Formula & Case & Functional & Remark & C 1s BE shift with respect to C attached to 3 H and one N in the free CpHf(NMe2)3 molecule [eV] \\
\hline
α-cristobalite SiO$_{2}$(101) surface with 4.9 single silanol groups per nm² & C atom (in C9H17HfN2O3; bonded to 2 H, N and O) of the adsorbed product of the step O-Hf(C5H5)(NMe2)2* + O3 → O-Hf(C5H5)(NMe2)(NMeCH2-OOOH)* (earlier: HfCp(NMe2)3 binds at O-H and loses NMe2 as HNMe2), adsorbate coverage of 0.61 per nm² & PBEsol ΔSCF on r²SCAN+rVV10 geometries & not checked against measurements; the product may have lower forms & 1.88 \\